r²SCAN predicts that Sr4SiSe2 in No. 38 has an enthalpy of formation of -1.5 eV atom⁻¹.

r²SCAN predicts that Dy2PdGeO6 in No. 15 has an enthalpy of formation of -2.6 eV atom⁻¹.

r²SCAN predicts that BaFeTe3 in No. 1 has an enthalpy of formation of -0.9 eV atom⁻¹.

r²SCAN predicts that Y2Zn2TaN5 in No. 8 has an enthalpy of formation of -1.2 eV atom⁻¹.

PBEsol predicts that TiV8 in P-3m1 has an enthalpy of formation of 0.0 eV atom⁻¹.

r²SCAN+rVV10 predicts that orthorhombic Ag2SO4 in Fddd has an enthalpy of formation of -1.0 eV atom⁻¹. Experiment gives it a formation enthalpy of -1.062 eV/atom (orthorhombic, 298 K).

r²SCAN predicts that normal spinel magnesium aluminum oxide has an enthalpy of formation of -3.3 eV atom⁻¹. Experiment gives it a formation enthalpy of -2299.9 kJ/mol (spinel).

r²SCAN predicts that CaSiAs2S6 in C2 has an enthalpy of formation of -0.8 eV atom⁻¹.

r²SCAN predicts that ZrWN2 in C2/m has an enthalpy of formation of -1.2 eV atom⁻¹.

r²SCAN predicts that V2ZnSi3 in No. 2 has an enthalpy of formation of -0.3 eV atom⁻¹.

r²SCAN+U gives TiV2O6 in No. 13 an enthalpy of formation of -2.7 eV atom⁻¹.

r²SCAN+rVV10 predicts that LaBiSbO6 in P21/c has an enthalpy of formation of -2.1 eV atom⁻¹.